First-principles data

- W3NP in I4/mcm, tetragonal: DFT (PBEsol) density of states within about 0.2 eV of the Fermi energy 0.426 states/eV per atom
- LaSc2ZnN in P4/mmm, tetragonal: LDA (VWN) density of states within about 0.2 eV of the Fermi energy 0.863 states/eV per atom
- ordered CdS0.25Se0.75 in P3m1, trigonal: HSE03 theoretical VBM–CBM gap 1.48 eV
- WIrCu4 in F-43m, cubic: DFT-LDA Poisson's ratio νH in the Hill approximation 0.314, isotropic aggregate VP 5.506 km/s, vt (polycrystal) 2.866 km/s, θD from elastic constants 419.0 K
- Zr4Ga2S in C2/m, monoclinic: PET-OMat-S (machine-learned potential) Voigt–Reuss–Hill shear modulus 67.80 GPa, VRH Young's modulus 169.9 GPa, Poisson's ratio νH in the Hill approximation 0.253, isotropic aggregate VP 5.624 km/s, vt (polycrystal) 3.235 km/s, θD from elastic constants 396.4 K
- Ga5Al2As5Sb2 in R3m, +3% uniaxial strain along [0001]: DFT (PBEsol) strain energy per atom 7.589 meV/atom, tension-positive uniaxial stress 3.366 GPa
- VRu in Imma: PET-OMat-S (machine-learned potential) compression modulus 234 GPa
- ordered LaNiSn0.5Si0.5As in P4mm, tetragonal: HISS+SOC density of states within about 0.2 eV of the Fermi energy 0.412 states/eV per atom